Computed values

At the HSE06 hybrid DFT level, strontium calcium copper oxide (SrCaCu₂O₄) (I4/mmm) shows a calculated least direct gap of 2.89 eV.

According to HSE06 hybrid DFT, lithium yttrium hafnium sulfide (Li₃Y₃HfS₈) (R-3m) has a calculated least direct gap of 2.62 eV, a calculated band gap with spin-orbit coupling of 2.59 eV and a calculated least direct gap with spin-orbit coupling of 2.59 eV.